First-principles data

At the r²SCAN+rVV10 level, AgIn5Te8 (space group P-42m, No. 111) shows a proportion of κ_lat due to interband phonon tunnelling at 300 K (r2SCAN with vdW interactions) of 5 %, a mean relative phonon linewidth at 300 K (dispersion-corrected r2SCAN) of 1.7 %, a phonon mean-free-path at a normalised accumulated thermal conductivity of 0.5 at 300 K (Peierls–Boltzmann equation, r²SCAN) of 31.8 nm, a directionally averaged lattice thermal conductivity κl at 300 K for a monoisotopic composition (Peierls–Boltzmann equation, r2SCAN) of 1.81 W m-1 K-1, a four-phonon scattering rate of heat-carrying phonons normalized to their total rate at 300 K (Boltzmann equation, r2SCAN functional) of 18 % and a r2SCAN-BTE phonon thermal conductivity at 300 K, maximised over all directions of 2.16 W m-1 K-1.